Computed values

Formula  Space group  Case  Method  Remark  Result
La,F-codoped polar orthorhombic Hf₀.₅Zr₀.₅O₂ (Pca2₁) with La on 6.25% of cation sites and F on 3.12% of anion sites  -  σ = 0, Hf₁₅Zr₁₅La₂O₆₂F₂ SQS (one configuration), homogeneous P reversal through P4_2/nmc  r²SCAN+rVV10  not checked against measurements  ferroelectric switching energy barrier 51.3 meV per formula unit; energy of the polarization-reversed state with respect to the starting state, for a fixed dopant arrangement 13.8 meV per formula unit; spontaneous polarization Ps (half the switched charge along c) 48.2 μC cm⁻²
a-InZnO (In:Zn = 2:1)  -  Zn atom (bonded to 4 O; to 5 O without the defect; 3.62 Å from the defect) at interstitial H (charge -1; as H on metal; nearest metals Zn at 1.6 Å, In at 2.1 Å, In at 3.1 Å, In at 3.6 Å and Zn at 3.6 Å)  r2SCAN  not checked against measurements; a learned potential made the glass; usually not the lowest form at this charge; without the cell's charged background, about 0.2 eV higher per unit of positive charge; with the core hole its sign may differ  initial-state ΔBE(Zn 1s) vs. the Zn mean in the defect-free film 0.01 eV; Zn 1s BE shift (initial state only, same atom, defective minus pristine) 0.11 eV
a-SiO₂ with an OH site density of 4.1 sites/nm²  -  reaction [C2F3O2]* + Ru(EtCp)2 → EtCp* + [C2F3O2]Ru(EtCp) (Ru(EtCp)2 = bis(ethylcyclopentadienyl)ruthenium) at a full inhibitor layer of CF3COOH (bound by CF3COOH + OH* → C2O2F3* + H2O; 3.4 per nm²), 1.45 nm² surface unit cell, gas-phase pressure of 10 Pa  transition-state theory on r²SCAN+rVV10  not checked against measurements; crowded by its periodic images; from a constrained structure, not a true saddle; one patch of a glass that a learned potential made; the slab has a lower form; with estimated vibrations  log10 of the net turnover frequency in s⁻¹ at 150 °C, neglecting competing reactions -35.4; log10 of the net turnover frequency in s⁻¹ at 250 °C, neglecting competing reactions -29.3; log10 of the net turnover frequency in s⁻¹ at 350 °C, neglecting competing reactions -25.1
O-site F dopant in amorphous InGaZnO (In/Ga/Zn = 3/1/1)  -  at the oxygen site bound to gallium at 1.85 and 1.95 Å and to indium at 2.16 Å before defect formation  HSE06  a learned potential made the glass; not checked against measurements; one site in one model  O vacancy filling energy relative to ½F₂ (q = 0 empty, q = +1 filled, EF at the CBM, negative if exothermic) -5.61 eV; O vacancy filling energy relative to ½F₂ (q = +2 empty, q = +1 filled, EF at the CBM, negative if exothermic) -3.21 eV
gas-phase reaction Al(EtCp)Cl2 → AlHCl2 + cyclo[C(CHCH3)CHCHCHCH]  -  -  transition-state theory on ωB97M(2)//PBE0-D3(BJ) with Lindemann falloff  the same calculation in ωB97M-V missed its lab check on main-group rates; a bond opens before this saddle, over an unknown barrier  common logarithm of an upper bound to k in s⁻¹ at 300 °C, N₂ bath gas at 100 Pa -4.9
the gas-phase ligand exchange MoI4 + Si2H6 → MoHI3 + SiH3SiH2I  -  -  PBE0-D3(BJ)//ωB97X-D3(BJ)  not checked against measurements  H(products) − H(reactants) at 298 K 50.6 kJ mol⁻¹
the aqueous cleavage of the Si-O bond of Si(OH)2F-OSiH3 (a cluster model of SiO2) by OH⁻  -  3 further explicit waters, etchant at 1 mol/L, associative path  ωB97M-V/SMD//B3LYP-D4  this method missed its lab check; the change with temperature is unreliable  effective activation Gibbs energy at 80 °C (maximum rise above the lowest preceding minimum, reactants included) 55.5 kJ mol⁻¹; base-10 logarithm of the per-bond Eyring rate in s⁻¹ at 80 °C and an etchant concentration of 1 mol L⁻¹ 4.7
two-atom system of uncharged S and Ar in free space  -  most stable electronic state found, E = 0 for the dissociated atoms  scalar-relativistic MP2  not checked against measurements  E_int at R = 1.3 Å 20.93 eV; E_int at R = 1.4 Å 13.37 eV; E_int at R = 1.5 Å 8.640 eV; E_int at R = 1.6 Å 5.690 eV; E_int at R = 1.8 Å 2.754 eV; E_int at R = 2 Å 1.714 eV
baddeleyite-type (P21/c) Hf₀.₅Zr₀.₅O₂ with 3.12% of O sites left empty and no charge compensation of the vacancies  -  on a (111) polar-phase template at +2% epitaxial strain, in its own energetically favored orientation, one Hf₁₆Zr₁₆O₆₂ quasirandom configuration  r²SCAN+rVV10  not checked against measurements  one third of the trace of the static dielectric tensor at fixed strain 20.1; strain-clamped static relative permittivity normal to the film, long axis at about 55° and twofold axis at about 55° to the normal, which lies in the obtuse angle 20.7; average ion-clamped dielectric constant ε∞ 5.31; lowest principal static κ at fixed strain 17.5; intermediate principal clamped static permittivity ε^S 20.9; maximum principal value of the clamped static dielectric tensor (constant strain) 21.9
clean MgO(100)  -  etch step *MgBr + HBr(g) → *MgBr-Br + H (on 1 O) (HBr splitting its H-Br bond; once the site has reacted with 1 HBr), lateral cell size: 1.41 nm²  r²SCAN+rVV10  not checked against measurements; a barrierless path may exist; a lower path may exist  reaction barrier measured from the adsorbed initial state 0.30 eV; transition state energy ETS referenced to the free reactants -0.42 eV
trigonal Al3 Ni2  P3̄m1, No. 164  Clᵢ  RPBE + defect scattering theory  not checked against measurements; a host atom left its site as it relaxed  direction-averaged residual resistivity per atomic percent in the dilute limit 37.1 μΩ cm per at.%
aqueous oxidation of the Si-Si bond of SiH2(OH)-SiH2PH2 (a cluster model of phosphorus-doped silicon) by peracetic acid  -  3 extra explicit H2O, [etchant] = 1 M, multistep oxidation pathway  PBE0-D3(BJ)/SMD//B3LYP-D4  this method missed its lab check; the change with temperature is unreliable  base-10 logarithm of the per-bond Eyring rate in s⁻¹ at 80 °C and an etchant concentration of 1 mol L⁻¹ 0.3
CH₃CH₂CH₂CH₂ adsorbed at the Al-terminated γ-TiAl(110) surface  -  -  optB88-vdW//rev-vdW-DF2  the same calculation in rev-vdW-DF2 missed its lab check  reaction energy of formation from gaseous CH₄ and gaseous H₂ 2.29 eV
perovskite SrTiO3 with 1 Ga for Ti and 1 Nb for Ti in 4 formula units  -  lowest arrangement found, stress-free, space group P4, pseudocubic axes a ≤ b ≤ c  PBEsol  the same calculation in r2SCAN+rVV10 missed its lab check; functionals disagree on whether it's polar; the cell is polar, so this may be a frozen ferroelectric's response; omits the quantum motion that keeps real SrTiO3 non-polar  soft TO mode frequency for E ∥ a 47 1/cm; frequency of the soft mode polarized along b 47 1/cm; soft-mode frequency (E ∥ c) 109 1/cm; proportion of the ionic dielectric response along a arising from the soft phonon 0.12; relative weight of the soft mode in the phonon part of the permittivity (E ∥ b) 0.12; fractional soft-mode contribution to ε_ion along c 0.48
bare monoclinic-phase HfO₂ (001) substrate  -  Cl atom (in Cl3Ti; bonded to Ti, and to 2 Hf of the surface) of reacted TiCl4 (split into Cl3Ti (on Hf and O) and Cl (on Hf)), surface concentration Γ = 0.95 nm⁻²  PBEsol ΔSCF on r²SCAN+rVV10 geometries  not checked against measurements; the surface is metastable, as it has a lower form; other products may be lower  ΔBE(Cl 2p3/2) vs. Cl bonded to Ti in TiCl₄(g) -0.59 eV
the gas-phase dissociative ionization e⁻ + TiCl(OMe) → Ti(OMe) + Cl⁺ + 2 e⁻  -  -  ωB97M-V//ωB97X-D3(BJ)  not checked against measurements; a ground state's spin is unsure  minimum energy thermochemically required for the reaction at 0 K 18.26 eV
a-InZnO (In:Zn = 1:3)  -  Zn atom (bonded to 4 O; 3.82 Å from the defect) at interstitial H (charge -1; as H on metal; nearest metals Zn at 1.7 Å, In at 1.9 Å, Zn at 2.6 Å, Zn at 2.8 Å and Zn at 3.2 Å)  r2SCAN  such values missed their lab check; a learned potential made the glass; usually not the lowest form at this charge  electric quadrupole interaction constant C_Q(⁶⁷Zn) 33.0 MHz; η (EFG) 0.27
a-InGaO (In:Ga = 1:5)  -  Ga atom (bonded to 4 O; 3.45 Å from the defect) at interstitial H (charge -1; as a hydroxyl; nearest metals Ga at 2.5 Å, In at 2.5 Å, Ga at 2.5 Å, Ga at 2.8 Å and In at 2.9 Å)  r2SCAN  not checked against measurements; a learned potential made the glass; metals trap two of the electrons, and in HSE06 such forms are almost never as stable as charge +1; without the cell's charged background, about 0.2 eV higher per unit of positive charge; with the core hole its sign may differ  initial-state ΔBE(Ga 1s) vs. the Ga mean in the defect-free film -0.20 eV; Ga 1s BE shift (initial state only, same atom, defective minus pristine) -0.08 eV
β-Si₃N₄(0001) with 6.0 OH/nm² and 6.0 NH/nm²  -  reaction Ru(tmm)(CO)3 → Ru(tmm)(CO)2* + CO (Ru(tmm)(CO)3 = tricarbonyl(trimethylenemethane)ruthenium) at a full inhibitor layer of bis(dimethylamino)dimethylsilane (bound by SiMe2(NMe2)2 + H* → SiC4H12N* + C2H7N; 2.0 per nm²), less one molecule per cell,, 1.50 nm² surface unit cell, gas-phase pressure of 10 Pa  transition-state theory on HSE06-D3(BJ)//r²SCAN+rVV10  not checked against measurements; the reference layer relaxed to a lower form; the slab has a lower form; with estimated vibrations  Arrhenius parameter Ea for the rate constant from the adsorbed state at 250 °C 1.74 eV; log10 k_fwd (k_fwd in s⁻¹, adsorbed reactant) at 250 °C -3.1; log10 of the rate constant of the reverse reaction in s⁻¹ at 250 °C 9.6; decadic logarithm of the reaction probability per incident molecule at 250 °C -14.1
bare Mo(110) surface  -  reaction MoO2Cl2 → MoO2Cl* + Cl* at a full inhibitor layer of 2,2,6,6-tetramethyl-3,5-heptanedione (enol) (bound by Hthd → C11H19O2* + ½ H2; 1.3 per nm²), less one molecule per cell,, 1.54 nm² surface unit cell, gas-phase pressure of 10 Pa  transition-state theory on rev-vdW-DF2//r²SCAN+rVV10  not checked against measurements; an upper limit; with estimated vibrations  log10 of the net turnover frequency in s⁻¹ at 250 °C, neglecting competing reactions 4.2; log10 of the net turnover frequency in s⁻¹ at 400 °C, neglecting competing reactions 4.2; log10 of the net turnover frequency in s⁻¹ at 550 °C, neglecting competing reactions 4.1
gas-phase dissociation HfCpMe2 → HfMe2 + Cp  -  -  PBE0-D3(BJ)//ωB97X-D3(BJ)  not checked against measurements; the spin-orbit correction may lower a closed shell slightly too much  BDE(0 K) 4.43 eV
gaseous SnF4(PH3)⁺  -  doublet, in loosely held pieces, cation of: tetrafluoro(phosphine)tin  ωB97X-D3(BJ)  -  Hirshfeld partial charge on tin 1.04 e; lowest Hirshfeld (stockholder) charge at any one fluorine centre -0.22 e; highest Hirshfeld charge on any F atom -0.21 e; integrated spin density on the Sn atom (Hirshfeld partitioning) 0.01; lowest integrated spin density on a single F atom (Hirshfeld partitioning) 0.00; highest Hirshfeld atomic spin density on any F atom 0.06
substitutional N on the O site in amorphous In-Zn-O (In:Zn = 1:5)  -  replacing O that was bonded to Zn at 1.95, 1.96, 1.96 and 2.01 Å, Fermi energy at the conduction band edge, with respect to ½N₂ and ½O₂  HISS  a learned potential made the glass; not checked against measurements, and a related check on crystals missed; one site in one model  defect formation energy E^f[X^q] for q = +1 5.94 eV; defect formation energy E^f[X^q] for q = -1 3.76 eV
homogeneous gas reaction RhH(CO)₄ + SiH₂ → Rh(SiH₃)(CO)₄ (bond insertion)  -  -  ωB97X-D3(BJ)  -  distance in the product between the formerly bonded Rh and H atoms 3.25 Å; Mayer's bond order for the ruptured rhodium-hydrogen bond in the reaction product 0.00; length of the new rhodium–silicon bond in the reaction product 2.40 Å; Mayer bond order of the product's new rhodium–silicon bond 0.79; length of the new silicon–hydrogen bond in the reaction product 1.49 Å; Mayer bond order of the product's new silicon–hydrogen bond 0.94